{"compound": "LaRu₂Ga", "space_group": "Cmcm", "method": "DFT-r2SCAN", "N(E) within ~0.2 eV of EF [states/eV per atom]": 0.755}